Al replacing Pt (4-fold site) in Ba₂Pt₃CuGe₄ (C222, No. 21) (1 in 9) was studied in DFT (PBEsol), where its substitution energy E_sub equals 0.6 eV. Zr replacing La (8-fold site) in SrMg₄La₅ (P4/mmm, No. 123) (1 in 20) was studied in SevenNet-l3i5 (machine-learned potential) (remark: doubtful: it relaxed to a cell whose proportions differ from the given one's by over 8%), where its substitution energy E_sub equals 0.7 eV. Ag replacing Co (14-fold site) in RuCo₂Ni₂Al₅ (Cm, No. 8) (1 in 6) was studied in MS-PBEl (remark: doubtful: it includes the strain energy of another functional's geometry), where its substitution energy E_sub equals 1.4 eV. Within DFT (r2SCAN), Si replacing Mg in post-perovskite magnesium metagermanate (Cmcm, No. 63) (1 in 6) is found to have a substitution energy E_sub of 4.7 eV.